Compound & Symmetry & System & Method & Result \\
\hline
ordered BeSnP$_{0.5}$As$_{1.5}$ & No. 5 & - & HSE06 hybrid DFT & unit-cell parameter a 12.45 Å; b lattice parameter 5.549 Å; lattice parameter c 5.548 Å; lattice angle β of the conventional cell 116.3 deg \\
LiLa2TaO6 & R-3 & - & DFT (PBEsol) & unit-cell parameter a 5.665 Å; lattice parameter c 13.41 Å; ρ 7.506 g/cm³; ⟨d$_{NN}$⟩ 2.066 Å; minimum nearest-neighbour distance 1.979 Å \\
ordered Hf$_{0.5}$Zr$_{0.5}$NbSi & No. 107 & Ge-on-Si substitution (Ge$_{\mathrm{Si}}$) (next to 4 Hf, 4 Nb and 1 Zr), 1 out of 10 & r2SCAN meta-GGA & unit-cell parameter a 3.823 Å; lattice parameter c 14.75 Å; avg. dopant–NN distance (9 neighbors) 2.786 Å; per-atom volume change ΔV/V$_{0}$ 0.284 % \\
YbRh$_{6}$P$_{4}$ & No. 143 & Se-on-P substitution (Se$_{\mathrm{P}}$) (9-fold site), 1 out of 12 & r2SCAN meta-GGA & unit-cell parameter a 7.016 Å; lattice parameter c 3.725 Å; avg. dopant–NN distance (9 neighbors) 2.530 Å; per-atom volume change ΔV/V$_{0}$ 1.780 % \\